## 4H-SiC, interstitial Ta atom, 4H phase, 1 × 10^20 cm^-3 of defects with charge +3, ignoring phonon scattering by free carriers
PBEsol (partly with r2SCAN force constants) + T-matrix and Boltzmann transport results
remark: the same calculation in r2SCAN missed its lab check on dopants that give free carriers; the defect's scattering is probably a little low; from a small supercell, whose images affect the defect strongly
lattice thermal conductivity at 300 K (perpendicular to c): 96.3 W/(m K)
lattice thermal conductivity at 300 K (along c): 86.0 W/(m K)

## amorphous In-Ga oxide (In:Ga = 1:5), O atom (bonded to 1 In and 2 Ga; 3.25 Å from the defect) at interstitial H (charge +1; as a hydroxyl; nearest metals Ga at 2.4 Å, In at 2.6 Å, Ga at 2.7 Å, Ga at 2.9 Å and Ga at 3.0 Å)
HSE06 on r2SCAN geometries results
remark: such values missed their lab check; a learned potential made the glass
quadrupole coupling C_Q of ¹⁷O: 5.33 MHz

## Al(111) (clean surface), surface Al atom (bonded to 9 Al, and to Si of the adsorbate; 0.2 Å above the adsorbate-free surface's top heavy atom) beside reacted Si2Cl6 (split into Cl5Si2 (on Al) and Cl (on Al)), adsorbed at a surface density of 0.91 × 10¹⁴ per cm²
r2SCAN ΔSCF on r2SCAN+rVV10 geometries results
remark: its lab check passed, but had no case like this; other products may be lower
core-level Al 2p3/2 binding energy (from the Fermi level, calibrated to one measured line): 72.57 eV
core-level Al 2p3/2 binding-energy shift (relative to the substrate's own line): -0.08 eV
initial-state part of the Al 2p3/2 shift (relative to the substrate's own line): -0.11 eV
final-state (screening) part of the Al 2p3/2 shift (relative to the substrate's own line): 0.03 eV

## amorphous In-Ga oxide (In:Ga = 2:1), Ga atom (with a share of the trapped electrons; neighbours O at 1.93, 1.93, 2.01 and 2.05 Å; nearest metal In at 2.86 Å; 1.86 Å from the defect) at an O vacancy (charge 0; the missing O was bonded to 1 In and 2 Ga; nearest metals In at 1.5 Å, Ga at 1.9 Å, In at 3.2 Å, Ga at 3.2 Å and Ga at 3.4 Å)
DFT (r2SCAN) results
remark: not checked against measurements; a learned potential made the glass; includes a lasting rearrangement of the glass; with the core hole its sign may differ
initial-state Ga 1s binding-energy shift (relative to its element's mean in the defect-free film): 0.13 eV
initial-state Ga 1s binding-energy shift (relative to the same atom without the defect): 0.09 eV